DFT results

Ba1 Fe4 O7 Yb1 (#4) by r²SCAN+U shifted to the HSE06 gap => refractive index at 19° from [001] at a wavelength of 589 nm 2.27, RI at 589 nm (along b) 2.89, refractive index at 589 nm for light polarized at 20° to a 3.30
Ga10 Os3 Tm2 (#127) by DFT-r2SCAN => ε′(633 nm) 14, imaginary part of the dielectric constant at a wavelength of 633 nm 16
Al2 As3 Ga1 (#9) by GW (G0W0 from r²SCAN) => calculated minimum direct band gap 2.61 eV, VBM quasiparticle weight Z 0.78, quasiparticle renormalization factor Z at the CBM 0.80, calculated electronic band gap E$_{g}$ with SOC included 2.30 eV, calculated smallest same-k valence-to-conduction gap with SOC 2.51 eV
Ni4 P2 Sc1 (#136) by DFT-r2SCAN => average atomic basin volume of scandium from Bader analysis 10.1 Å³, average atomic basin volume of nickel from Bader analysis 11.0 Å³, average atomic basin volume of phosphorus from Bader analysis 15.1 Å³